Calculated properties

Crystal, Space group, Method, Computed smallest valence-to-conduction band gap at the same k-point [eV]
Zn8S7Se, P3m1, HSE06@PBE, 2.729